Q: What does MACE-MPA-0 (machine-learned potential) give for Bi4Ga3InS4 [P1, No. 1] (remark: doubtful: it includes the strain energy of another functional's geometry)?
A: The energy of mixing ΔE_mix (reference states: InBiS and GaBiS, both in space group C2/m) is 1.048 meV per atom.